| Formula | Symmetry | Case | Method | Remark | Elastic Debye temperature [K] |
|---|---|---|---|---|---|
| In2AlF6 | C2/m | - | DFT (PBEsol) | - | 321.3 |
| PbBiAsS₅ | P-1, #2 | - | HSE06 hybrid DFT | - | 185.3 |
| Li2MgCdAs2 | P-4m2 | - | r2SCAN meta-GGA | - | 363.0 |
| MgSc2O | R-3m | - | r2SCAN meta-GGA | - | 475.2 |
| MoNi₂Ga | P4/mmm, #123 | - | DFT (PBEsol) | - | 444.5 |
| LaTiNbO₆ | P-31c, #163 | - | HSE06 hybrid DFT | - | 476.1 |
| LiTlO | Pmmn, #59 | - | DFT (PBEsol) | - | 167.0 |
| NiCu₂ | Cmcm, #63 | - | r2SCAN meta-GGA | - | 400.9 |
| L12 MnPt₃ | Pm-3m, #221 | - | r2SCAN meta-GGA | - | 314.1 |
| IrPbTe₄ | P2/m, #10 | - | rVV10 | - | 176.7 |
| KRbLa₂O₄ | P-6m2, #187 | - | r2SCAN meta-GGA | - | 322.9 |
| HfZrAg | I4mm, #107 | - | DFT (PBEsol) | - | 267.9 |
| CaCu2O3 | Cmmm | - | DFT (PBEsol) | - | 454.6 |
| Al₂B₂P₃As | P3m1, #156 | - | DFT (PBEsol) | - | 544.5 |
| KIrS₂ | P-3m1, #164 | - | r2SCAN meta-GGA | - | 326.6 |
| MnFe₃B₄ | Pmm2, #25 | - | r2SCAN meta-GGA | doubtful | 846.2 |
| Hf₂Se₃ | C2/m, #12 | constrained to the Hf₂S₃ lattice | r2SCAN meta-GGA | - | 309.5 |
| Ag₂CdGeTe₃Se | Cm, #8 | - | r2SCAN meta-GGA | - | 166.3 |
| V4PbSiN2 | P2/m | - | r2SCAN meta-GGA | - | 311.5 |
| Sr₃RhC₃P₂N | Pm, #6 | - | DFT (PBEsol) | - | 253.1 |
| NiAs-type niobium(II) sulfide | - | - | AM05 | - | 541.1 |
| Ca2PtO4 | Cmmm | - | DFT (PBEsol) | - | 413.8 |
| Li₂CuCl₃ | I4/mmm, #139 | - | DFT (PBEsol) | - | 327.6 |
| Ba₂SrS₃ | P-3m1, #164 | - | DFT (PBEsol) | - | 274.6 |
| KScSSe | R3m, #160 | - | r2SCAN meta-GGA | - | 351.9 |
| AgGe₂P₃ | Imm2, #44 | - | DFT-LDA | - | 351.2 |
| Rb₂AgCuTe₂ | P-6m2, #187 | - | DFT (PBEsol) | - | 188.1 |
| Ta₅WNb₆ | Immm, #71 | - | DFT (PBEsol) | - | 271.4 |
| InHfZr2N4 | P2/m | - | r2SCAN meta-GGA | - | 539.4 |
| Zr₂MoSi₂ | C2/m, #12 | - | DFT (PBEsol) | - | 476.1 |
| TiRu₂Al₅ | Pmmm, #47 | - | DFT (PBEsol) | - | 473.8 |
| CdSbSe₂Cl | C2/m, #12 | constrained to the CdSbS₂Cl lattice | DFT (PBEsol) | - | 219.5 |